Compound & Symmetry & System & Theory & Remark & Result \\
\hline
[Ge(C6H4NO2)(OH)3(H2O)]⁰(aq) & - & octahedral, singlet, ligand bound by 1 carboxyl O and 1 ring N; ligand, in any protonation state: picolinate & B3LYP-D4/C-PCM with 12 explicit outer waters & - & mean bond length from Ge to the ligand's carboxyl O 1.978 Å; mean bond length from Ge to the ligand's ring N 2.057 Å; mean bond length from Ge to hydroxide 1.845 Å; mean bond length from Ge to water 2.037 Å; number of hydrogen bonds donated to the outer waters 3; number of hydrogen bonds accepted from the outer waters 5 \\
hydroxyl-covered wurtzite-type ZnO(0001) bearing 5.6 bridge-bonded OH groups per square nanometer & - & Si atom (in H8NSi3; bonded to 2 H and N, and to O of the surface; Si-N 1.76 Å, Si-surface O 1.69 Å) of reacted trisilylamine (split into H8NSi3 (on O and Zn) and H (on Zn)), surface concentration Γ = 0.92 nm⁻² & r2SCAN on r2SCAN+rVV10 geometries & the slab has an unscreened polarization field; other products may be lower & Bader charge of Si (ground state) 2.87 e; Bader charge of Si (with the core hole, counting its charge) 2.35 e; adsorbate's gain of Bader electrons with the core hole (which overstates the charge transfer) 0.35 \\
hfac adsorbed on Ir(100) & - & hfac: hexafluoroacetylacetonate & RPBE//rev-vdW-DF2 & the same calculation in rev-vdW-DF2 missed its lab check & formation energy (against H2O(g), CH4(g), HF(g) and H2(g)) 11.25 eV \\
the fifth transition state in the aqueous cleavage of the Si-N bond of Si(NH2)F2-NHSiH3 (a cluster model of silicon nitride) by H3PO4 with H3O⁺ & - & 3 further explicit waters, etchant at 1 mol/L, its parts already together, associative path; at this point: Si-N breaks & ωB97M-V/SMD//B3LYP-D4 & - & Si-N Wiberg bond order (bond to the leaving group) 0.04; intrinsic atomic orbital charge on the central Si 1.97 e; intrinsic atomic orbital charge on the leaving N -1.03 e \\
the reactant complex of the gas-phase ligand exchange GaH2F + AlH3 → GaH3 + AlH2F & - & singlet & PBE0-D3(BJ)//ωB97X-D3(BJ) & not checked against measurements & enthalpy at 298 K relative to the separated reactants -111.4 kJ/mol \\
a 4-atom Pd cluster on β-Si3N4(10-10) with 4.5 NH2 and 4.5 NH per nm² & - & unreacted with the surface & DFT (PBEsol) & the same calculation in r2SCAN+rVV10 missed its lab check; the flat form isn't level & energy of the heaped or upright form less the flat-lying form -0.13 eV \\
β-Ga2O3 & - & Cl_O–Mg_Ga pair, lowest-energy configuration for each charge state & HSEsol & the supercell may bias an open shell's anisotropy; not checked against measurements & lowest principal value of the elastic dipole (positive if it expands the crystal) (charge +1, Fermi level at the valence band top) 12.2 eV; middle principal value of the elastic dipole (positive if it expands the crystal) (charge +1, Fermi level at the valence band top) 15.4 eV; highest principal value of the elastic dipole (positive if it expands the crystal) (charge +1, Fermi level at the valence band top) 20.0 eV \\
Ru(0001), with a quarter layer of O in hcp hollows (2×2) & - & band of the skeletal bend at C bonded to three C, Pt and Ru (mixed with the C-C stretch of CH2 bonded to C and Ru; rock of CH2 bonded to C and Ru; the highest in wavenumber of 4 such; one mode per cell) at the reacting site after the step Pt(MeCp)Me3 → C9H15Pt* + H* (Pt(MeCp)Me3 dissociates at a C-H bond of the ring's methyl), 1.0 nm² cell & r2SCAN+rVV10 & not checked against measurements; the product may have lower forms & infrared intensity (per cell, field normal to the surface) 1.4 km/mol \\
atomic I adsorbed on Ni-terminated δ-Ni2Si(100) (axes b < a < c) precovered with 5.7 I per nm² & - & lateral cell area: 1.05 nm² & optB88-vdW//rev-vdW-DF2 & the same calculation in rev-vdW-DF2 missed its lab check on clean surfaces & adsorption energy (negative if bound) -2.13 eV; change in adsorption energy from the clean surface (positive if weaker) 0.94 eV \\
otherwise uncovered (110) surface of AlSb & - & reaction PH3(g) + CH3* → PH2* + CH4(g) (exchange with a surface group; the molecule's H atom bonds to the surface group's C atom, and the rest of the molecule stays on the surface) at a surface Al atom, H* on an Sb next to the site, 1.61 nm² cell & r2SCAN+rVV10 & - & H-C distance at the transition state (a bond that the reaction forms) 1.38 Å; P-H distance at the transition state (a bond that the reaction breaks) 1.82 Å; Al-C distance at the transition state (a bond that the reaction breaks) 2.13 Å; lower bound on the transition state's imaginary frequency 1147 cm-1 \\
diamond cubic Si & Fd-3m & Sb_Si–Si_i pair, total magnetic moment 1 μB for q = +2 and 0 μB for q = +1 & DD-r2SCAN & it has rearranged away from the named sites; the pair isn't bound at some charges; such barriers missed their lab check, and real ones can be far lower & Marcus capture barrier (electron capture at charge +2) 0.70 eV; Marcus capture barrier (hole capture at charge +1) 0.01 eV \\
gaseous ZnMe(OiPr) & - & name: isopropoxo(methyl)zinc & G0W0@ωB97X-D3(BJ)//ωB97X-D3(BJ) & - & binding energy of occupied level 1 (counted from the highest, with levels of like energy grouped) 9.5 eV \\
zinc-blende GaAs & F-43m & Mn_Ga, charge -1, spin 5/2, about Td symmetry, nucleus: As with 4 Ga at 2.45 to 2.46 Å, 10.13 Å from the atom with the most spin, mean of 12 alike & HSE06 hybrid DFT & the isotropic part lacks core polarization; in a test radical the isotropic part was over 25% off the all-electron value & principal ⁷⁵As hyperfine value (smallest in size) 0.74 MHz; principal ⁷⁵As hyperfine value (middle in size) 0.75 MHz; principal ⁷⁵As hyperfine value (largest in size) 0.95 MHz \\
amorphous GaZnO_x (Ga/Zn = 2/1) & - & O atom (bonded to 2 Ga and 1 Zn; 3.66 Å from the defect) at an O vacancy holding one H (charge +1; as H on metal; the missing O was bonded to 3 Ga; nearest metals Ga at 1.6 Å, Ga at 2.7 Å, Ga at 3.2 Å, Ga at 3.4 Å and Zn at 3.4 Å) & r2SCAN meta-GGA & such values missed their lab check; a learned potential made the glass; the sign means little, as η is near 1 & quadrupole coupling C_Q of ¹⁷O 4.63 MHz; field-gradient asymmetry η 0.98 \\
Zr(CH3)Cp adsorbed on Al-terminated D023-ZrAl3(110) & - & - & optB88-vdW//rev-vdW-DF2 & the same calculation in rev-vdW-DF2 missed its lab check & formation energy (against Zr(s), CH4(g) and H2(g)) 3.77 eV \\
hexagonal NbSi2 & P6_222 & vanadium diffusion via vacancies, substitutional on the Nb site, paired with V_Nb & r2SCAN meta-GGA & - & Bader charge of V (in the lowest state) 0.91 e; magnetic moment of V (in the lowest state) 0 μB; relaxation volume (in the lowest state) -10.5 Å³; shortest V-Si distance (in the lowest state) 2.52 Å; shortest V-Nb distance (in the lowest state) 3.23 Å \\
first transition state in the aqueous cleavage of the Zn-O bond of Zn(OH)(H2O)2-OSn(OH)3 (a cluster model of an oxide of In, Ga, Zn or Sn, such as IGZO or ITO) by HCl & - & 3 further explicit waters, etchant at 1 mol/L, its parts already together, a path on which the metal first binds the new group; at this point: Zn-Cl forms & B3LYP-D4/C-PCM & - & magnitude of the imaginary frequency 79 cm-1; angle between the forming bond and the bond to the leaving group 90 degrees \\
the reaction RhCl3* → RhCl2* + Cl* on Al/Rh-terminated RhAl(110) precovered with 4.9 C2H5 per nm² & - & 1.01 nm² cell & harmonic transition-state theory on rev-vdW-DF2 & this method missed its lab check on clean surfaces' barriers; the layer rearranges into a higher form than its reference, and a lower one may exist; may be too fast, as any rise to the separated fragments isn't counted; further bonds break past the saddle & log10 of the forward rate constant in s⁻¹ (200 °C) 9.1; log10 of the forward rate constant in s⁻¹ (300 °C) 9.9; log10 of the forward rate constant in s⁻¹ (400 °C) 10.5; log10 of the reaction probability per collision from the gas (300 °C, if the layer doesn't block it) 0.0 \\
a free-standing (101) film of 6 cation layers cut from tetragonal (P42/nmc) Hf0.5Zr0.5O2 & - & indexed on a 3.6 × 3.6 × 5.2 Å cell, Hf and Zr in alternate planes, with 2 H2O taken up on each face, doped with 1 Ge for Hf per 45 Å² cell, dopants in the middle layers & r2SCAN on r2SCAN+rVV10 geometries & not checked against measurements; sensitive to the arrangement of H; its sign can depend on which middle layer the dopants took & change on doping in the vacuum-level step (face with the higher vacuum level before doping minus face with the lower vacuum level before doping) -0.09 eV \\
hexagonal V2AlC & P6_3/mmc & Zr diffusion via vacancies, substitutional on the Al site, paired with V_Al & r2SCAN meta-GGA & - & magnetic moment of Zr (in the lowest state) 0 μB; relaxation volume (in the lowest state) 6.9 Å³; shortest Zr-V distance (in the lowest state) 2.77 Å; shortest Zr-Al distance (in the lowest state) 2.92 Å \\
corundum (Al2O3) & - & Mg_Al–Si_Al pair, lowest-energy configuration for each charge state & DD-r2SCAN & the pair may not be bound; not checked against measurements & relaxation volume (charge -2, Fermi level at the valence band top) 13.6 Å³; relaxation volume (charge -2, Fermi level at the conduction band bottom) -2.5 Å³; slope of the formation energy with tensile biaxial strain in the (001) plane (charge -2, Fermi level at the valence band top) -604 meV/%; slope of the formation energy with tensile strain under uniaxial stress along [100] (charge -2, Fermi level at the valence band top, minimum over orientations) -231 meV/%; slope of the formation energy with tensile strain under uniaxial stress along [100] (charge -2, Fermi level at the valence band top, maximum over orientations) -202 meV/% \\
pristine (110) surface of rutile SnO2 & - & ordered monolayer of the sulfonic acid C10H5F17O3S (R-SO3H → RSO3* + H*, R = 1H,1H,2H,2H-perfluorodecyl, H* on a surface anion), 2-molecule cell, 1.86 molecules/nm² & rev-vdW-DF2 & this kind of calculation missed its lab check; sensitive to the slab's thickness & monolayer thickness (from the uncoated surface's top atom to the molecules', not counting H) 8.6 Å \\
reaction (CH3)2NNH2* → N(CH3)2* + NH2* on Rh(111) precovered with 1.9 (MeCp) per nm² & - & lateral cell area: 1.57 nm² & rev-vdW-DF2 & this method missed its lab check on clean surfaces' barriers; any barrier to entering the layer is left out & energy of the transition state relative to the gas-phase reactant -0.90 eV \\
oxygen interstitial (O_i) in the vicinity of the SiO2–4H-SiC(11-20) interface & - & 7.4 Å deep in the 4H-SiC at interface 2, +2 charge state bonded to 1 C + 2 Si, -2 charge state bonded to 4 Si & r2SCAN meta-GGA & one site in one model; the same calculation in HSE06 missed its lab check & effective correlation energy U (charge 0) 3.05 eV \\
second transition state in the aqueous cleavage of the Si-H bond of Si(SiH3)3-H (a cluster model of silicon) by OH⁻ & - & 1 further explicit water, etchant at 1 mol/L, associative path; at this point: Si-H breaks and H transfer & ωB97M-V/SMD//B3LYP-D4 & - & Si-H Wiberg bond order (bond to the leaving group) 0.13; intrinsic atomic orbital charge on the central Si 0.49 e; intrinsic atomic orbital charge on the leaving H -0.53 e \\
short-circuited Cr(111)/ZrO2(111)/Cr(111) capacitor with the film in the ferroelectric Pca2_1 phase & - & t = 6 cation planes, Cr (bcc) strained to film, abrupt, single-domain, P relative to Fm-3m fluorite & r2SCAN+rVV10 & not checked against measurements & lower principal strain of the electrode to fit the film (positive if tensile) 3.8 %; higher principal strain of the electrode to fit the film (positive if tensile) 6.5 % \\
amorphous indium gallium zinc oxide with an atomic ratio of In:Ga:Zn = 2:1:1 & - & O atom (bonded to 2 In, 1 Ga and 1 Zn; 3.30 Å from the defect) at an O vacancy holding two H (charge 0; as two H on metals; the missing O was bonded to 1 In, 2 Ga and 1 Zn; nearest metals Ga at 1.7 Å, Zn at 1.8 Å, In at 2.2 Å, Ga at 3.1 Å and In at 3.7 Å) & LAK on r2SCAN geometries & such values missed their lab check; a learned potential made the glass & quadrupole coupling C_Q of ¹⁷O 2.08 MHz \\
gas-phase abstraction Al(CH3CH(CH3)O)(CH3)2 + Br → Al(CH3CH(CH3)O)(CH2)(CH3) + HBr & - & - & ωB97X-D3(BJ) & - & Hirshfeld charge on the Al in the first product 0.58 e; Br-H distance (new bond in the second product) 1.42 Å; Br-H Mayer bond order (new bond in the second product) 0.99; Hirshfeld charge on the Br in the second product -0.10 e \\
amorphous SiOCN network in which 11% of the atoms are hydrogen (simulation cell Si40O40N18C10H14) & - & reaction Si-O + H2S → Si-SH + H-O of one molecule with one Si-O bond, on average for 3 bonds taken as representative & r2SCAN+rVV10 & barely checked against measurements; the glass is a bond-switching model; probably about 0.2 eV too low, to judge by coupled cluster on molecules; at some sites the attacked bond doesn't fully break & transition-state energy (relative to the free gas and the empty glass) 2.52 eV; activation barrier (from the molecule's lowest state beside the bond) 2.51 eV \\
rearranged form of hydroxylated tetragonal SrTiO3(001), SrO-ended, with OH that bridge two Sr and lattice OH, after replacing 6.6 OH per nm² by F & - & reaction OH(surface) + HF(g) → F(surface) + H2O(g), 1.21 nm² cell & RPA@PBEsol//r2SCAN+rVV10 & not checked against measurements & mean reaction energy (from zero up to this coverage) -0.60 eV \\
amorphous SiO2 with 4.1 OH per nm² & - & Si atom (in C2H7O2Si; bonded to 2 O and C, and to O of the surface) of the adsorbed product of the step O-SiMe(OMe)2* + H2O → O-SiMe(OH)(OMe)* + MeOH (earlier: SiMe(OMe)3 binds at O-H and loses OMe as MeOH), coverage 0.69 per nm² & HSE06 ΔSCF on r2SCAN+rVV10 geometries & its lab check passed, but had no case like this; one small patch, and a learned potential made the glass; the surface is metastable, as it has a lower form; the product may have lower forms & core-level Si 2p3/2 binding energy (from the vacuum level of the adsorbate-free surface, calibrated to one measured line) 107.87 eV; core-level Si 2p3/2 binding-energy shift (relative to the substrate's own line) -1.04 eV \\
a Si vacancy near the interface of Al2O3 on Si(001) & - & 4.6 Å into the Si from interface 2, the lower (001) face of Si against Al2O3, at a site bonded to 4 Si & HSE06 hybrid DFT & one site in one model; one charge is only metastable; a nearby site is lower; a lower state of another sort isn't counted; not converged with the cell's size; this method missed its lab check & transition level above valence band of Si (-2/-3) 1.48 eV; transition level below conduction band of Si (-2/-3) -0.36 eV; transition level above valence band of amorphous Al2O3 (-2/-3) 4.89 eV; transition level below conduction band of amorphous Al2O3 (-2/-3) 0.54 eV \\